[DFT-r2SCAN] Y₂FeZnC (P4/mmm) (remark: The state that began with all its spins parallel has moments of quite other sizes, and lies 180 meV per spin above this order in r2SCAN, which is far more than in the model. So its spins don't follow the model, and none of these values can be relied on): Curie-Weiss temperature θCW = 166 K
[DFT-r2SCAN] Ba₅Ru₂O₁₀ (C222₁): Curie-Weiss temperature θCW = -186 K
[r²SCAN+U] RbEuPSe4 (P21/m): Curie-Weiss temperature θCW = 1.2 K
[DFT-r2SCAN] CoMn₄O₈ (R3̄m): Curie-Weiss temperature θCW = -209 K
[DFT-r2SCAN] ordered W₀.₅Mo₀.₅Mn₂ (F4̄3m) (remark: The state that began with all its spins parallel has moments of quite other sizes, and lies 139 meV per spin above this order in r2SCAN, which is far less than in the model. So its spins don't follow the model, and none of these values can be relied on): Curie-Weiss temperature θCW = -2540 K
[DFT-r2SCAN] CuMn4O8 (C2/m): Curie-Weiss temperature θCW = 25 K
[r²SCAN+U] EuMgGe (Pnma): Curie-Weiss temperature θCW = -9.3 K
[DFT-r2SCAN] ScHfFe₂ (Fm3̄m) (remark: With all its spins parallel, the crystal lies 12 meV per spin above this order in r2SCAN, which is far more than in the model. So its spins don't follow the model, and none of these values can be relied on): Curie-Weiss temperature θCW = 1260 K
[DFT-r2SCAN] CoRhSb₂ (P3̄m1) (remark: The state that began with all its spins parallel has lost its moments, and lies 6.3 meV per spin above this order in r2SCAN, which is far less than parallel spins do in the model. So its spins don't follow the model, and none of these values can be relied on): Curie-Weiss temperature θCW = -201 K
[DFT-r2SCAN] BaCoNiP2 (I-4m2): Curie-Weiss temperature θCW = 185 K
[DFT-r2SCAN] Mn₂P₃ (C2/m): Curie-Weiss temperature θCW = 66 K
[DFT-r2SCAN] TiCuIn (Cmcm): Curie-Weiss temperature θCW = 40 K
[DFT-r2SCAN] CaVGe₃ (P6₃/mmc) (remark: The state that began with all its spins parallel has lost its moments, and lies 1.1 meV per spin above this order in r2SCAN, which is far less than parallel spins do in the model. So its spins don't follow the model, and none of these values can be relied on): Curie-Weiss temperature θCW = -106 K
[DFT-r2SCAN] ScCoZn (P6̄2m): Curie-Weiss temperature θCW = 245 K
[DFT-r2SCAN] LuV₂O₆ (P1̄): Curie-Weiss temperature θCW = 9.6 K
[r²SCAN+U] Eu2H3I (P-3m1): Curie-Weiss temperature θCW = 17 K
[DFT-r2SCAN] YMnW₂O₈ (P1): Curie-Weiss temperature θCW = -51 K
[DFT-r2SCAN] CdMn2O4 (I41/amd): Curie-Weiss temperature θCW = -226 K; vs lab value: CdMn2O4 (spinel, I41/amd): Curie-Weiss temperature = -470 K
[DFT-r2SCAN] Hf₂Fe (I4/mcm): Curie-Weiss temperature θCW = -119 K
[DFT-r2SCAN] Zn₂NiIrO₆ (P2₁/c): Curie-Weiss temperature θCW = -417 K
[DFT-r2SCAN] YZrSb (I4/mmm): Curie-Weiss temperature θCW = 36 K
[DFT-r2SCAN] YFeRuGe2 (I-4m2): Curie-Weiss temperature θCW = -521 K
[DFT-r2SCAN] Li4MnCr3O8 (C2/m): Curie-Weiss temperature θCW = -251 K
[DFT-r2SCAN] NbMn₄Ir (F4̄3m): Curie-Weiss temperature θCW = -2380 K